Simulation summary

At the PBEsol ΔSCF on r²SCAN+rVV10 geometries level, a surface O atom (bonded to H and Zr, and to In of the adsorbate; level with the adsorbate-free surface's top heavy atom) beside the adsorbed product of the step O-H* + InMe3 → O-InMe2* + CH4 on hydroxyl-terminated monoclinic ZrO2 (-111) (terminal OH: 2.3 nm⁻², bridging OH: 2.3 nm⁻², H2O: 2.3 nm⁻²) (coverage 0.75 per nm²) (remark: its lab check passed, but had no case like this; the product may have lower forms) shows a core-level O 1s binding energy (from the vacuum level of the adsorbate-free surface, calibrated to one measured line) of 536.07 eV and a core-level O 1s binding-energy shift (relative to the substrate's own line) of 1.41 eV.

At the PBEsol level, the band of the bend of SiH bonded to three Si (8 modes per cell) beside the reacting site before the step SnCl4(g) → SnCl3* + Cl* (at two bonded surface atoms (bare Si and bare Si)) on otherwise H-covered Si(110) (1.3 nm² cell) (remark: not checked against measurements; rough, from few k-points) shows an infrared intensity (per cell, summed over both in-plane directions) of 2200 km/mol.

At the r²SCAN on HSE06 geometries level, a magnesium–magnesium defect pair (MgSi–MgSi) in 4H-SiC (P63mc) (4H polytype, charge -1, spin 3/2, on the hexagonal site of Si and the quasi-cubic site of Si, about C1 symmetry, nucleus: Si with 4 C at 1.81 to 1.89 Å, 3.89 Å from the atom with the most spin) (remark: the isotropic part lacks core polarization) shows an isotropic ²⁹Si hyperfine coupling a of 10.4 MHz and an axial ²⁹Si hyperfine coupling b (A∥ = a + 2b) of -0.47 MHz.

According to r²SCAN+rVV10, a Si atom (in C6H14NSi; bonded to N, and to 3 Pt of the surface) of reacted SiH3(NiPr2) (split into C6H14NSi (on Pt) and 3 × H (on Pt)) on bare Pt(111) (coverage 0.94 per nm²) (remark: other products may be lower) has a bond length Si-N of 1.67 Å, a shortest bond length Si-Pt (to the surface) of 2.26 Å, a longest bond length Si-Pt (to the surface) of 2.31 Å and a height above the adsorbate-free surface's top heavy atom of 1.6 Å.